1. Ti4RhAg [P4/mmm], (110) surface, 6.4 Å film: r2SCAN work function 4.00 eV
2. (110)-oriented WFe$_{5}$Si$_{4}$ surface [#123], 7.7 Å film: r2SCAN work function 4.83 eV
3. (110)-oriented ZnCo$_{3}$ surface [#123], 7.1 Å film: LDA work function 4.94 eV
4. (010)-oriented CuMg$_{2}$ surface [#70], 4.5 Å film: r2SCAN work function 3.65 eV
5. (010)-oriented Sr$_{5}$Si$_{4}$ surface [#12], 9.6 Å film: r2SCAN+D3(BJ)-ATM work function 3.13 eV
6. FeTaZr$_{2}$, film with its surfaces parallel to the (110) planes, about 9 Å thick: HSE06 (remark: doubtful) work function 3.91 eV
7. (11$\bar{2}$0)-oriented Ga$_{4}$MgSr surface [#187], 4.4 Å film: HSE06 work function 3.71 eV
8. La3GeS2 [P-3m1], (11-20) surface, 10.6 Å film: LDA work function 3.05 eV
9. (11$\bar{2}$0)-oriented SnZr$_{2}$ surface [#194], 10.0 Å film: r2SCAN+D3(BJ)-ATM work function 4.09 eV
10. (001)-oriented HgTl$_{2}$SiSe$_{4}$ surface [#121], 13.4 Å film: LDA work function 5.56 eV
11. (001)-oriented CuCo$_{5}$Ti$_{6}$ surface [#71], 6.3 Å film: r2SCAN (remark: doubtful) work function 4.22 eV
12. (110)-oriented WSb$_{2}$S surface [#12], 15.6 Å film: HSE06 work function 4.46 eV
13. (101)-oriented Mo$_{2}$WTa$_{3}$ surface [#123], 6.1 Å film: r2SCAN+SOC work function 3.86 eV
14. TaBa$_{2}$As$_{3}$, film with its surfaces parallel to the (100) planes, about 13 Å thick (on the ordered crystal's own axes): r2SCAN work function 2.12 eV
15. (110)-oriented Pd$_{3}$HfSc$_{2}$Ge$_{3}$ surface [#38], 7.3 Å film: r2SCAN+SOC work function 4.35 eV
16. In3BiSe [P21/m], (100) surface, 13.0 Å film: LDA work function 4.73 eV